Calculated properties

crystal, space group, theory, result
ThCd2, P6/mmm, r2SCAN, magnetic moment 0.0 μB per atom
LiMgPdAl, F-43m, r2SCAN, formation energy -0.6 eV per atom
Li2CuSn2, I41/amd, r2SCAN, density 5.56 g/cm³; energy above competing phases -49 meV/atom; cohesive energy 3.04 eV/atom; states at Fermi level 0.26 per eV per atom
ZnInPS, Pmn21, r2SCAN, electron effective mass 0.15 electron masses
RbAu, Cmcm, PBEsol, formation energy -0.2 eV per atom
BiSc2O2, I4/mmm, r2SCAN+rVV10, magnetic moment 0.0 μB per atom
CdSn4Te5, P3m1, r2SCAN+rVV10, magnetic moment 0.0 μB per atom
CaGeP2S6, P21/c, r2SCAN+rVV10, formation energy -0.8 eV per atom
Br4Cl3F, Amm2, r2SCAN+rVV10 with independent particles and HSE06's gap, electronic permittivity by independent particles 4.89; Abbe number 8.6; spread of the onset of absorption between polarisations 0.27 eV; limiting solar efficiency of a film 500 nm thick 4.4 %; absorption coefficient at 589 nm 0.00 per μm
CaTiN2, Pmmn, r2SCAN+rVV10, formation energy -1.7 eV per atom
K3Cu2S3, P-62m, r2SCAN, magnetic moment 0.0 μB per atom
K2NaInAs2, Ibam, DD-r2SCANH with spin-orbit coupling, excess of the least direct gap over the band gap by DD-r2SCANH 0.00 eV